Relaxed structures from a DFT study of vanadium (V, which isn't a vacancy) on Al's site in GaAlAs2 (P-4m2)

They can include metastable forms and reference structures, such as a clean host or a free molecule. Learned potentials proposed many of the starting structures, and made any amorphous part.

A periodic cell (Al11As24Ga12V, charge +2), relaxed in HSE06:
48
Lattice="-4.0142 -8.0284 -5.6691 4.0142 -8.0284 5.6691 -8.0284 4.0142 5.6691" pbc="T T T"
Al -6.036 -6.017 -2.788
V -2.009 -6.011 -2.806
As -2.014 -7.982 -1.476
As -2.012 -4.042 -1.461
As -1.998 -12.036 -1.41
As -6.037 -8.04 -1.438
As -6.044 -3.99 -1.414
Ga -4.014 -12.038 -0.003
Ga -4.072 -8.013 0.013
Ga -8.063 -4.068 -0.015
Ga -4.062 -4.032 0.02
As -4 -10.029 1.4
As -0.018 -10.015 1.423
As -8.016 -6.037 1.421
As -4.005 -6.025 1.427
As -0.008 -6.021 1.444
As -4.038 -2.013 1.411
As -0.03 -2.011 1.414
As 0.074 -14.043 1.489
As -8.126 -2.011 1.474
Al -6.013 -10.028 2.808
Al -2.022 -10.015 2.84
Al -10.036 -6.046 2.779
Al -6.015 -6.025 2.834
Al -2.033 -2.026 2.838
Al -2.015 -6.025 2.859
Al -6.026 -2.023 2.868
As -6.021 -12.031 4.222
As -6.022 -8.038 4.231
As -6.011 -4.03 4.246
As -2.004 -4.018 4.248
As -6.009 0.002 4.231
As -2.013 -8.037 4.271
As 2.007 -8.028 4.266
Ga -8.002 3.976 5.646
Ga -8.001 -7.972 5.653
Ga -4.039 -7.976 5.653
Ga -0.004 -8.027 5.68
Ga -7.986 -3.984 5.677
Ga -4 -4.007 5.669
Ga -7.979 -0.026 5.675
Ga -4.015 -0.019 5.672
As -3.986 -6.013 7.094
As 0.032 -6.016 7.079
As -4.015 -2.012 7.092
Al -6.008 -5.988 8.452
Al -1.974 -6.021 8.497
Al -6.008 -2.004 8.502

A periodic cell (Al11As24Ga12V, charge +1, net moment 1 μB), relaxed in HSE06:
48
Lattice="-4.0142 -8.0284 -5.6691 4.0142 -8.0284 5.6691 -8.0284 4.0142 5.6691" pbc="T T T"
Al -6.01 -6.022 -2.821
V -1.992 -6.014 -2.814
As -1.994 -12.029 -1.422
As -6.025 -8.031 -1.432
As -1.999 -8.013 -1.425
As -6.026 -4.008 -1.43
As -2.012 -4.02 -1.416
Ga -4.007 -12.035 -0.008
Ga -4.039 -8.026 0.009
Ga -8.042 -4.038 -0.025
Ga -4.043 -4.016 0.014
As 0.056 -14.041 1.431
As -4.005 -10.035 1.415
As -0.002 -10.031 1.423
As -8.019 -6.021 1.405
As -4.012 -6.022 1.42
As 0.013 -6.016 1.431
As -8.072 -2.011 1.414
As -4.033 -2.003 1.418
As -0.017 -2 1.421
Al -6.013 -10.033 2.826
Al -2.009 -10.024 2.837
Al -10.03 -6.024 2.795
Al -6.02 -6.016 2.826
Al -2.002 -6.017 2.832
Al -2.023 -2.015 2.838
Al -6.031 -2.012 2.853
As -6.022 -12.049 4.222
As -6.019 -8.023 4.225
As -2.004 -8.023 4.244
As -6.018 -4.021 4.244
As -2.003 -4.018 4.243
As -6.019 0.006 4.235
As 2.015 -8.032 4.251
Ga -4.019 -8.005 5.644
Ga -8.007 -7.997 5.654
Ga 0.002 -8.028 5.666
Ga -8 -4.003 5.681
Ga -4.005 -4.01 5.666
Ga -7.999 -0.003 5.678
Ga -4.015 -0.01 5.665
Ga -8.009 3.995 5.652
As -3.993 -6.025 7.078
As 0.029 -6.018 7.074
As -4.005 -2.009 7.087
Al -6.005 -6.012 8.468
Al -1.983 -6.025 8.487
Al -6.002 -2.002 8.501

A periodic cell (Al11As24Ga12V, net moment 2 μB), relaxed in HSE06:
48
Lattice="-4.0142 -8.0284 -5.6691 4.0142 -8.0284 5.6691 -8.0284 4.0142 5.6691" pbc="T T T"
Al -6.024 -6.02 -2.833
V -2.003 -6.016 -2.811
As -2.01 -12.046 -1.424
As -2.012 -8.05 -1.409
As -6.026 -8.026 -1.424
As -6.025 -4.011 -1.424
As -2.011 -3.987 -1.407
Ga -4.025 -8.035 0.013
Ga -8.031 -4.021 -0.005
Ga -4.023 -4.004 0.011
Ga 0.005 -4.006 0.006
As 0 -14.049 1.425
As -4.018 -10.042 1.426
As -0.001 -10.04 1.424
As -8.028 -6.025 1.415
As -4.014 -6.02 1.423
As 0.001 -6.021 1.42
As -8.027 -2.007 1.415
As -4.015 -1.999 1.427
As -0.002 -1.999 1.423
Al -6.026 -10.035 2.836
Al -2.008 -10.035 2.835
Al -10.033 -6.028 2.827
Al -6.023 -6.019 2.832
Al -2.004 -6.016 2.832
Al -6.023 -2.007 2.838
Al -2.006 -2.003 2.838
As -6.026 -12.044 4.24
As -6.023 -8.026 4.239
As -2.003 -8.026 4.237
As 2.004 -8.023 4.248
As -6.02 -4.016 4.244
As -2.007 -4.011 4.242
As -6.023 0.002 4.243
Ga -8.027 -8.025 5.665
Ga -4.01 -8.024 5.657
Ga -0.002 -8.027 5.672
Ga -8.024 -4.021 5.672
Ga -4.012 -4.014 5.667
Ga -0.001 -4.014 5.668
Ga -4.017 -0.003 5.666
As -4.01 -6.021 7.083
As 0 -6.02 7.087
As -4.015 -2.009 7.087
Al -6.016 -6.01 8.495
Al -2.006 -6.022 8.502
Al -6.022 -2.006 8.498
Ga -4.016 -4.015 11.333

A periodic cell (Al11As24Ga12V, charge -1, net moment 3 μB), relaxed in HSE06:
48
Lattice="-4.0142 -8.0284 -5.6691 4.0142 -8.0284 5.6691 -8.0284 4.0142 5.6691" pbc="T T T"
Al -1.993 -9.998 -2.808
Al -6.079 -6.027 -2.843
As -2.033 -12.032 -1.452
As -6.01 -8.024 -1.411
As -1.979 -8.008 -1.414
As -6.01 -4.025 -1.433
As -1.983 -4.034 -1.417
Ga -0.041 -12.046 -0.015
Ga -8.022 -8.019 0.009
Ga -3.973 -8.036 -0.004
Ga -0.011 -8.046 0.006
Ga -7.992 -3.99 0.02
Ga -3.976 -3.998 -0.014
Ga -0.013 -3.987 0.005
As -0.157 -14.05 1.36
As -0.001 -10.056 1.426
As -4.027 -10.04 1.434
As -8.014 -6.016 1.435
As -4.008 -6.015 1.416
As 0.01 -6.015 1.411
As -7.94 -2.006 1.442
As -3.97 -2.002 1.431
As 0.032 -1.982 1.429
V -10.101 -2.007 2.723
Al -2.007 -10.043 2.835
Al -6.003 -6.025 2.847
Al -1.995 -6.013 2.821
Al 2 -6.02 2.83
Al -5.97 -2.001 2.835
Al -1.971 -1.991 2.836
Al 1.988 -10.071 2.861
Al -6.027 -10.042 2.856
As -2 -8.021 4.227
As 1.986 -8.036 4.217
As -6.016 -4.012 4.25
As -2.009 -4.008 4.24
As -6.019 -12.043 4.274
As -6.021 -8.034 4.264
As -6.019 0.002 4.257
Ga -3.986 -8.055 5.683
Ga -0.002 -8.03 5.672
Ga 3.977 -8.023 5.656
Ga -4.015 -4.025 5.677
Ga -0.006 -4.015 5.674
As -4.038 -6.031 7.099
As -0.06 -6.023 7.096
As -4.012 -2.009 7.094
Al -2.043 -6.017 8.523

A periodic cell (Al11As24Ga12V, charge -2, net moment 4 μB), relaxed in HSE06:
48
Lattice="-4.0142 -8.0284 -5.6691 4.0142 -8.0284 5.6691 -8.0284 4.0142 5.6691" pbc="T T T"
Al -6.002 -6.027 -2.869
Al -2.007 -9.985 -2.789
As -2.043 -12.028 -1.46
As -6.007 -8.013 -1.407
As -2.006 -8.035 -1.355
As -5.99 -4.038 -1.431
As -2.002 -4.041 -1.417
Ga -0.036 -16.015 0.002
Ga -0.043 -12.074 -0.016
Ga -3.985 -8.055 0.029
Ga -0.022 -8.072 0.018
Ga -8.033 -8.007 -0.003
Ga -7.984 -3.983 0.004
Ga -3.962 -3.982 -0.001
Ga -0.045 -3.966 0.004
As -0.046 -14.029 1.385
As 0.007 -10.088 1.436
As -8.031 -6.007 1.435
As -4.011 -6.009 1.42
As 0.017 -6.012 1.386
As -7.972 -1.983 1.38
As 0.026 -1.961 1.434
As -4.039 -10.069 1.463
As -3.997 -1.98 1.451
Al -1.997 -10.06 2.839
Al -6.012 -6.022 2.84
Al -1.981 -5.997 2.804
Al 1.99 -6.015 2.828
V -10.026 -2.063 2.791
Al -6.033 -1.99 2.816
Al -1.982 -1.975 2.838
Al -6.039 -10.055 2.866
Al 1.99 -10.096 2.871
As -6.028 -8.029 4.25
As -1.976 -8.006 4.193
As 1.996 -8.035 4.208
As -6.037 -4.005 4.239
As -2.014 -3.999 4.241
As -6.028 -12.058 4.271
As -6.043 0.008 4.255
Ga -3.975 -8.054 5.641
Ga 0.007 -8.024 5.667
Ga -4.032 -4.025 5.67
Ga -0.008 -4.023 5.679
As -4.043 -6.039 7.086
As -0.031 -6.028 7.105
As -4.019 -2.003 7.088
Al -2.04 -6.02 8.507

A periodic cell (Al11As24Ga12V, charge -4), relaxed in HSE06:
48
Lattice="-4.0142 -8.0284 -5.6691 4.0142 -8.0284 5.6691 -8.0284 4.0142 5.6691" pbc="T T T"
V -2.081 -6.023 -2.881
Al -2.032 -9.961 -2.807
Al -5.953 -6.063 -2.842
As -2.022 -12.036 -1.477
As -5.993 -8.041 -1.394
As -2.004 -7.95 -1.436
As -5.962 -4.056 -1.436
As -1.977 -4.098 -1.433
Ga -3.94 -8.055 0.042
Ga -0.055 -8.09 0.02
Ga -8.025 -8.013 0.013
Ga -7.97 -3.959 -0.005
Ga -3.93 -4.017 0.023
Ga -0.027 -3.978 0.025
As -0.026 -14.089 1.346
As -4.038 -10.082 1.43
As -0.01 -10.125 1.409
As -8.048 -5.997 1.422
As -4.014 -6.023 1.423
As 0.017 -6.033 1.367
As -8.084 -2.028 1.45
As -4.046 -1.992 1.44
As -0.012 -1.949 1.418
Al -6.036 -10.068 2.845
Al -2.014 -10.087 2.837
Al 1.986 -10.133 2.847
Al -6.019 -6.027 2.83
Al -1.974 -6.018 2.805
Al -6.079 -1.994 2.83
Al -2.023 -1.971 2.834
As -6.009 -12.077 4.226
As 1.991 -8.071 4.179
As -6.004 -8.042 4.22
As -1.969 -8.038 4.192
As -6.043 -4.023 4.24
As -1.996 -4.006 4.222
As -6.034 -0.001 4.253
Ga -8.034 -8.095 5.636
Ga -3.951 -8.124 5.659
Ga 0.019 -8.039 5.682
Ga -4.02 -4.045 5.659
Ga 0.015 -4.043 5.688
As -4.036 -6.07 7.058
As 0.008 -6.051 7.099
As -4.017 -2.022 7.06
Al -2.023 -6.051 8.481
Al -6.034 -2.02 8.484
Ga -4.031 -4 11.291

A periodic cell (Al11As24Ga12V, charge -4, net moment 2 μB), relaxed in HSE06:
48
Lattice="-4.0142 -8.0284 -5.6691 4.0142 -8.0284 5.6691 -8.0284 4.0142 5.6691" pbc="T T T"
Al -6.002 -6.057 -2.885
V -2.084 -5.996 -2.907
Al -1.999 -9.967 -2.807
As -2.032 -12.04 -1.488
As -5.964 -4.059 -1.467
As -5.991 -8.034 -1.415
As -1.965 -8.002 -1.406
As -1.975 -4.046 -1.365
Ga -0.03 -12.1 -0.028
Ga -3.935 -8.051 0.021
Ga -0.014 -8.084 0.037
Ga -8.013 -8.016 0.013
Ga -7.958 -3.995 -0.013
Ga -3.954 -3.99 0.024
Ga -0.011 -3.964 0.057
As -0.102 -14.097 1.315
As -4.043 -10.071 1.423
As -0.01 -10.116 1.411
As -8.036 -6.004 1.417
As -4.013 -6.021 1.417
As 0.006 -6.031 1.397
As -8.006 -2.053 1.407
As 0.018 -1.941 1.441
As -4.021 -1.989 1.454
Al -6.03 -10.068 2.839
Al -2.005 -10.077 2.816
Al 1.981 -10.138 2.848
Al -6.014 -6.029 2.825
Al -1.987 -6.02 2.81
Al -6.043 -2.004 2.818
Al -1.991 -1.986 2.826
As -6.013 -12.08 4.236
As 1.976 -8.079 4.16
As -6.015 -8.046 4.229
As -1.985 -8.041 4.199
As -6.029 -4.021 4.238
As -2.005 -4.012 4.225
As -6.037 -0.003 4.256
Ga -3.966 -8.107 5.677
Ga 0.021 -8.043 5.683
Ga -4.012 -4.045 5.686
Ga 0.011 -4.044 5.687
As -4.058 -6.073 7.071
As -0.045 -6.045 7.097
As -4.023 -2.017 7.076
Al -2.046 -6.047 8.484
Al -6.032 -2.026 8.477
Ga -4.048 -4.015 11.287

A periodic cell (Al11As24Ga12V, charge -3, net moment 5 μB), relaxed in HSE06 with forces of up to 0.11 eV/Å left:
48
Lattice="-4.0142 -8.0284 -5.6691 4.0142 -8.0284 5.6691 -8.0284 4.0142 5.6691" pbc="T T T"
Al -5.991 -6.038 -2.887
Al -2.014 -9.951 -2.799
As -2.032 -12.025 -1.477
As -5.999 -8.008 -1.413
As -6.009 -4.041 -1.445
As -2.011 -4.043 -1.418
As -2.025 -8.041 -1.325
Ga -0.044 -16.006 0.034
Ga -0.025 -12.088 -0.003
Ga -0.044 -8.07 0.046
Ga -8.01 -8.007 0.017
Ga -8.017 -3.981 -0.005
Ga -3.978 -3.982 -0.007
Ga -0.03 -3.97 -0.003
Ga -3.993 -8.059 0.06
As -7.942 -1.98 1.338
As -0.009 -14.035 1.41
As 0.007 -10.095 1.439
As -8.043 -5.987 1.431
As -4.024 -6 1.425
As 0.019 -6.006 1.381
As 0.015 -1.962 1.435
As -4.046 -10.076 1.467
As -4.001 -1.999 1.459
Al -1.997 -10.046 2.834
Al -6.026 -6.021 2.837
Al -1.977 -6.007 2.791
Al 1.994 -6.027 2.823
V -9.954 -2.09 2.799
Al -6.042 -1.989 2.818
Al -1.98 -1.966 2.837
Al -6.043 -10.056 2.864
Al 1.989 -10.091 2.874
As -6.02 -8.03 4.241
As -1.953 -8.001 4.188
As 1.998 -8.035 4.216
As -6.07 -4.007 4.242
As -2.031 -4.006 4.231
As -6.027 0.011 4.247
As -6.053 -12.061 4.268
Ga -3.947 -8.039 5.634
Ga 0.021 -8.028 5.69
Ga -4.058 -4.029 5.667
Ga -0.008 -4.017 5.664
As -4.048 -6.033 7.085
As -0.032 -6.014 7.099
As -4.024 -2.021 7.086
Al -2.037 -6.02 8.497

A periodic cell (Al11As24Ga12V, charge -4, net moment 4 μB), relaxed in HSE06 with forces of up to 0.12 eV/Å left:
48
Lattice="-4.0142 -8.0284 -5.6691 4.0142 -8.0284 5.6691 -8.0284 4.0142 5.6691" pbc="T T T"
Al -6.001 -6.044 -2.89
Al -2.018 -9.92 -2.808
As -2.053 -12.015 -1.503
As -5.964 -8.012 -1.421
As -6.03 -4.043 -1.449
As -2.01 -4.045 -1.434
As -1.992 -8.039 -1.309
Ga -0.043 -16.004 0.046
Ga -0.035 -12.084 -0.042
Ga -7.968 -8.009 0.024
Ga -8.026 -3.975 0.019
Ga -3.991 -3.984 -0.024
Ga -0.03 -3.968 -0.011
Ga -3.949 -8.064 0.087
Ga -0.019 -8.078 0.084
As -0.042 -14.014 1.383
As -0.002 -10.12 1.434
As -8.046 -5.984 1.432
As -4.022 -5.981 1.417
As 0.012 -5.995 1.383
As -7.962 -1.982 1.363
As 0.009 -1.961 1.428
As -4.051 -10.102 1.464
As -4.011 -2.017 1.45
Al -2.001 -10.045 2.836
Al -6.021 -6.005 2.833
Al -1.982 -6.012 2.797
Al 1.991 -6.043 2.818
V -10.006 -2.103 2.791
Al -6.039 -2.003 2.821
Al -1.987 -1.959 2.827
Al -6.043 -10.073 2.864
Al 1.981 -10.082 2.868
As -6.004 -8.029 4.226
As -1.922 -8.005 4.193
As 2.007 -8.04 4.21
As -2.054 -3.999 4.223
As -6.008 0.012 4.244
As -6.054 -12.061 4.282
As -6.066 -4.008 4.253
Ga -3.916 -8.048 5.647
Ga 0.065 -8.024 5.721
Ga -4.069 -4.031 5.69
Ga -0.035 -4.017 5.651
As -4.053 -6.033 7.089
As -0.046 -5.99 7.096
As -4.028 -2.028 7.088
Al -2.04 -6.004 8.501

A periodic cell (Al11As24Ga12V, charge +2), relaxed in DD-RSH-CAM:
48
Lattice="-4.0142 -8.0284 -5.6691 4.0142 -8.0284 5.6691 -8.0284 4.0142 5.6691" pbc="T T T"
Al -6.037 -6.016 -2.786
V -2.008 -6.011 -2.804
As -2.015 -7.988 -1.483
As -2.012 -4.039 -1.466
As -1.994 -12.034 -1.413
As -6.035 -8.04 -1.443
As -6.048 -3.987 -1.418
Ga -4.015 -12.036 -0.006
Ga -4.069 -8.012 0.011
Ga -8.066 -4.066 -0.01
Ga -4.063 -4.033 0.016
As -3.999 -10.029 1.405
As -0.02 -10.012 1.423
As -8.014 -6.039 1.426
As -4.004 -6.024 1.432
As -4.038 -2.016 1.418
As -0.034 -2.01 1.412
As 0.074 -14.043 1.501
As -0.008 -6.023 1.456
As -8.122 -2.007 1.484
Al -6.014 -10.028 2.806
Al -2.021 -10.014 2.84
Al -10.039 -6.049 2.772
Al -6.013 -6.025 2.835
Al -2.032 -2.026 2.837
Al -2.016 -6.026 2.861
Al -6.025 -2.023 2.87
As -6.019 -12.03 4.216
As -6.023 -8.039 4.224
As -6.009 -4.031 4.242
As -2.006 -4.018 4.242
As -6.011 0.003 4.226
As -2.013 -8.037 4.268
As 2.007 -8.029 4.262
Ga -7.999 3.982 5.646
Ga -7.998 -7.976 5.656
Ga -4.042 -7.979 5.655
Ga -0.004 -8.03 5.682
Ga -7.989 -3.979 5.673
Ga -4 -4.01 5.671
Ga -7.981 -0.032 5.674
Ga -4.015 -0.018 5.669
As -3.984 -6.016 7.101
As 0.034 -6.014 7.082
As -4.016 -2.011 7.094
Al -6.01 -5.987 8.447
Al -1.971 -6.02 8.496
Al -6.006 -2.003 8.503

A periodic cell (Al11As24Ga12V, charge +2, net moment 2 μB), relaxed in DD-RSH-CAM:
48
Lattice="-4.0142 -8.0284 -5.6691 4.0142 -8.0284 5.6691 -8.0284 4.0142 5.6691" pbc="T T T"
Al -6.035 -6.02 -2.85
V -2.006 -6.014 -2.823
As -2.013 -12.05 -1.417
As -2.004 -8.068 -1.399
As -6.019 -8.029 -1.417
As -6.021 -4.017 -1.42
As -2.005 -3.971 -1.395
Ga -4.014 -8.04 -0.01
Ga -8.02 -4.018 -0.014
Ga -4.016 -4.001 -0.008
As -0.029 -14.049 1.426
As -0.002 -10.039 1.45
As -8.028 -6.031 1.438
As -4.013 -6.021 1.433
As 0.004 -6.022 1.429
As -8 -2.009 1.412
As -4.007 -2.002 1.445
As 0.009 -1.998 1.445
As -4.025 -10.038 1.454
Al -6.032 -10.039 2.829
Al -2.01 -10.034 2.825
Al 2.005 -10.022 2.833
Al -10.029 -6.032 2.832
Al -6.018 -6.03 2.816
Al -2 -6.017 2.807
Al -6.013 -2.003 2.818
Al -1.996 -2.004 2.82
As -2.004 -8.015 4.246
As 2.001 -8.018 4.25
As -6.021 -4.017 4.244
As -6.026 0 4.247
As -6.025 -12.043 4.26
As -6.024 -8.027 4.256
As -2.009 -4.014 4.252
Ga -4.015 -4.017 5.649
Ga -4.014 0.002 5.646
Ga -8.035 -8.03 5.653
Ga -4.005 -8.029 5.652
Ga -0.001 -8.022 5.655
Ga -8.022 -4.031 5.658
Ga -0.003 -4.014 5.654
Ga -8.022 0.017 5.662
As -4.022 -6.019 7.106
As -0.017 -6.02 7.112
As -4.017 -2.006 7.105
Al -2.02 -6.012 8.495
Al -6.023 -2.005 8.491
Ga -4.022 -4.007 11.323

A periodic cell (Al11As24Ga12V, charge +1, net moment 1 μB), relaxed in DD-RSH-CAM:
48
Lattice="-4.0142 -8.0284 -5.6691 4.0142 -8.0284 5.6691 -8.0284 4.0142 5.6691" pbc="T T T"
Al -6.022 -6.022 -2.852
As -2.007 -12.045 -1.433
As -2.003 -8.059 -1.402
As -6.021 -8.027 -1.427
As -6.018 -4.017 -1.434
As -2.003 -3.974 -1.402
Ga -4.017 -8.033 -0.002
Ga -8.019 -4.023 -0.017
Ga -4.016 -4.002 -0.003
As -0.018 -14.05 1.411
As -4.016 -10.039 1.434
As 0.007 -10.038 1.437
As -8.021 -6.025 1.434
As -4.002 -6.017 1.429
As 0.002 -6.015 1.419
As -7.999 -2.007 1.396
As -4.006 -2 1.432
As 0.013 -1.999 1.438
Al -6.023 -10.037 2.821
Al -2.003 -10.037 2.822
Al -10.025 -6.023 2.835
Al -6.01 -6.028 2.822
Al -1.994 -6.014 2.821
V -10.028 -1.999 2.84
Al -6.014 -2.004 2.814
Al -1.997 -2 2.821
As -6.022 -12.036 4.244
As -6.018 -8.033 4.243
As -1.996 -8.024 4.234
As 2.01 -8.021 4.234
As -6.016 -4.014 4.232
As -2.001 -4.006 4.244
As -6.016 -0.003 4.235
Ga -3.999 -8.021 5.649
Ga -8.031 -8.024 5.653
Ga 0.009 -8.023 5.657
Ga -8.017 -4.023 5.663
Ga -4.011 -4.015 5.653
Ga 0.007 -4.019 5.661
Ga -8.017 0.019 5.662
Ga -4.011 0.003 5.656
As -4.012 -6.018 7.098
As -0.008 -6.025 7.105
As -4.017 -2.008 7.097
Al -6.015 -6.013 8.501
Al -2.01 -6.014 8.498
Al -6.024 -2.004 8.493
Ga -4.018 -4.015 11.323

A periodic cell (Al11As24Ga12V, net moment 2 μB), relaxed in DD-RSH-CAM:
48
Lattice="-4.0142 -8.0284 -5.6691 4.0142 -8.0284 5.6691 -8.0284 4.0142 5.6691" pbc="T T T"
Al -6.033 -6.024 -2.844
V -2.004 -6.015 -2.816
As -2.009 -12.048 -1.435
As -2.01 -8.061 -1.406
As -6.019 -8.023 -1.43
As -6.024 -4.019 -1.438
As -2.008 -3.978 -1.399
Ga -0.006 -12.04 -0.005
Ga -4.022 -8.041 0.017
Ga 0.003 -8.039 0.009
Ga -8.025 -4.02 -0.007
Ga -4.026 -3.997 0.011
Ga 0.006 -3.998 0.012
As -0.021 -14.053 1.416
As -4.021 -10.046 1.441
As 0.003 -10.043 1.432
As -8.024 -6.023 1.425
As -4.015 -6.017 1.421
As 0.002 -6.019 1.421
As -8.006 -2.006 1.407
As -4.008 -2 1.442
As 0.007 -1.991 1.433
Al -6.031 -10.038 2.84
Al -2.005 -10.034 2.838
Al -10.029 -6.028 2.833
Al -6.018 -6.019 2.835
Al -2.005 -6.015 2.826
Al -6.018 -2.006 2.835
Al -1.997 -2.003 2.841
As -6.025 -12.045 4.24
As -6.027 -8.028 4.236
As -1.999 -8.02 4.23
As 1.999 -8.022 4.233
As -6.023 -4.014 4.24
As -2.008 -4.014 4.236
As -6.027 0.001 4.238
Ga -4.007 -8.024 5.655
Ga -0.001 -8.031 5.672
Ga 4.005 -8.029 5.659
Ga -4.013 -4.017 5.668
Ga 0 -4.012 5.668
Ga -4.016 0.002 5.664
As -4.014 -6.026 7.092
As -0.012 -6.021 7.09
As -4.016 -2.006 7.088
Al -6.018 -6.014 8.502
Al -2.011 -6.021 8.505
Al -6.022 -2.006 8.497

A periodic cell (Al11As24Ga12V, charge -1, net moment 3 μB), relaxed in DD-RSH-CAM:
48
Lattice="-4.0142 -8.0284 -5.6691 4.0142 -8.0284 5.6691 -8.0284 4.0142 5.6691" pbc="T T T"
Al -1.992 -10.005 -2.803
Al -6.094 -6.029 -2.844
As -2.036 -12.037 -1.459
As -6.007 -8.023 -1.414
As -1.979 -8.03 -1.402
As -6.008 -4.027 -1.442
As -1.978 -4.013 -1.405
Ga -0.045 -12.041 -0.021
Ga -8.022 -8.017 0.008
Ga -3.974 -8.043 0.003
Ga -0.006 -8.049 0.011
Ga -7.986 -3.995 0.018
Ga -3.978 -3.992 -0.011
Ga -0.007 -3.984 0.014
As -0.191 -14.052 1.341
As 0.003 -10.056 1.432
As -4.029 -10.045 1.446
As -8.014 -6.019 1.443
As -4.01 -6.014 1.418
As 0.01 -6.017 1.418
As -7.917 -2.003 1.429
As -3.964 -2.001 1.44
As 0.036 -1.978 1.435
V -10.109 -2.007 2.713
Al -2.004 -10.043 2.835
Al -6.002 -6.024 2.848
Al -1.997 -6.012 2.819
Al 2.003 -6.019 2.827
Al -5.962 -2.002 2.837
Al -1.965 -1.99 2.839
Al 1.988 -10.065 2.866
Al -6.03 -10.042 2.859
As -1.995 -8.018 4.217
As 1.978 -8.031 4.208
As -6.013 -4.012 4.247
As -2.01 -4.008 4.234
As -6.016 -12.043 4.271
As -6.022 -8.033 4.26
As -6.02 0.002 4.253
Ga 3.971 -8.028 5.646
Ga -3.981 -8.05 5.677
Ga -0.002 -8.031 5.673
Ga -4.013 -4.027 5.679
Ga -0.008 -4.013 5.672
As -4.04 -6.033 7.107
As -0.069 -6.021 7.096
As -4.01 -2.007 7.095
Al -2.046 -6.016 8.526

A periodic cell (Al11As24Ga12V, charge -2, net moment 4 μB), relaxed in DD-RSH-CAM:
48
Lattice="-4.0142 -8.0284 -5.6691 4.0142 -8.0284 5.6691 -8.0284 4.0142 5.6691" pbc="T T T"
Al -6.03 -6.031 -2.878
Al -2.004 -10.003 -2.8
As -2.038 -12.054 -1.463
As -6.01 -4.041 -1.458
As -6.017 -8.017 -1.419
As -2.038 -4.01 -1.417
As -2.047 -8.082 -1.348
Ga -0.02 -16.027 0.029
Ga -0.051 -12.073 0.012
Ga -0.021 -8.059 0.024
Ga -8.033 -8.013 0.007
Ga -7.992 -4.008 0.002
Ga -4.007 -3.992 0.007
Ga -0.045 -3.964 -0.011
Ga -4.013 -8.059 0.057
As -7.865 -1.973 1.317
As -0.044 -14.047 1.426
As -0.007 -10.069 1.443
As -8.036 -6.009 1.442
As -4.029 -6.006 1.434
As 0.005 -5.995 1.382
As -3.977 -1.994 1.448
As 0.029 -1.987 1.442
As -4.05 -10.068 1.473
Al -2.007 -10.049 2.835
Al -6.024 -6.014 2.845
Al -1.984 -5.992 2.792
Al 1.989 -6.03 2.813
V -9.919 -2.071 2.773
Al -5.981 -1.999 2.822
Al -1.969 -1.991 2.839
Al -6.042 -10.061 2.869
Al 1.985 -10.065 2.864
As -6.04 -8.03 4.249
As -1.968 -7.996 4.182
As 2.007 -8.027 4.212
As -6.042 -4.002 4.24
As -2.021 -4.008 4.232
As -6.04 0.012 4.238
As -6.034 -12.057 4.272
Ga -3.969 -8.005 5.626
Ga 0.022 -8.023 5.672
Ga -4.028 -4.017 5.683
Ga -0.014 -4.016 5.677
As -4.05 -6.027 7.1
As -0.045 -6.016 7.103
As -4.022 -2.003 7.101
Al -2.041 -6.004 8.504

A periodic cell (Al11As24Ga12V, charge -4), relaxed in DD-RSH-CAM:
48
Lattice="-4.0142 -8.0284 -5.6691 4.0142 -8.0284 5.6691 -8.0284 4.0142 5.6691" pbc="T T T"
Al -5.982 -6.032 -2.869
V -2.065 -6.036 -2.866
Al -2.014 -9.994 -2.809
As -2.039 -12.041 -1.484
As -5.951 -4.048 -1.452
As -6.009 -8.025 -1.426
As -1.98 -8.012 -1.421
As -2 -4.076 -1.412
Ga -3.99 -12.077 0.038
Ga -0.042 -12.096 -0.027
Ga -3.961 -8.053 0.019
Ga -0.004 -8.08 0.015
Ga -7.93 -3.976 0.011
Ga -3.943 -3.997 0.049
Ga -0.05 -3.969 0.032
As -0.04 -14.072 1.35
As -4.047 -10.067 1.428
As -0.007 -10.104 1.415
As -8.035 -6.018 1.424
As -4.015 -6.032 1.419
As 0.01 -6.025 1.38
As -8.047 -2.026 1.441
As -4.032 -1.973 1.449
As 0.003 -1.956 1.43
Al -6.043 -10.073 2.845
Al -2.016 -10.095 2.822
Al -6.012 -6.024 2.834
Al -1.98 -5.998 2.808
Al -6.058 -2.004 2.828
Al -2.009 -1.998 2.84
Al 1.983 -10.141 2.852
As -5.981 -12.078 4.226
As 2.001 -8.07 4.169
As -6.035 -8.044 4.216
As -2.003 -8.037 4.169
As -6.003 -4.019 4.238
As -1.98 -4.01 4.227
As -6.06 -0.002 4.246
Ga 0 -8.045 5.647
Ga -3.991 -8.122 5.655
Ga -3.98 -4.049 5.694
Ga -4.032 0.015 5.665
As -4.044 -6.091 7.072
As -0.015 -6.069 7.092
As -4.021 -2.001 7.065
Al -2.031 -6.046 8.487
Al -6.036 -2.013 8.482
Ga -4.01 -3.991 11.291
